Calculations on B substituting for C at the (111) coherent twin boundary in C (Fd-3m) (charge state 0, with its electron or hole retained, as under heavy doping) with r2SCAN meta-GGA (remark: not checked against measurements) yield a segregation energy (on the site nearest the fault plane, negative if bound) of -0.111 eV.
Calculations on Ce incorporated on the Al sublattice in sapphire (Al<sub>2</sub>O<sub>3</sub>) (q = +1, defect density 1×10²⁰ cm⁻³, without phonon-carrier scattering, orientational average) with PBEsol (partly with r²SCAN force constants) + T-matrix and Boltzmann transport (remark: the same calculation in r2SCAN missed its lab check on dopants that give free carriers; the defect's scattering is probably a little low; may not be converged in the phonon mesh) yield a lattice thermal conductivity at 200 K of 36.2 W/(m K), a lattice thermal conductivity at 400 K of 18.5 W/(m K) and a lattice thermal conductivity at 600 K of 13.0 W/(m K).